Crystal & Symmetry & Functional & Enthalpy of mixing ΔH$_{mix}$ from the R$\bar{3}$m end members RbIBr$_2$ and RbICl$_2$ [meV atom⁻¹] \\
\hline
RbIBrCl & R3m & WC & 4.421 \\